Within r2SCAN+rVV10, tricarbonyl(trimethylenemethane)ruthenium adsorbed on a full inhibitor layer of CF3C2H4SH (bound by CF3C2H4SH → C3H4SF3* + ½ H2; 5.6 per nm²) on clean TiN(100) surface (surface cell area 1.78 nm²) is found to have a d(H_mol···F_inh), shortest of 2.62 Å, a Δz of the precursor's Ru from the undisturbed layer's top heavy atom, positive above it of 4.4 Å and a net Bader charge of the adsorbed molecule of 0.02 e.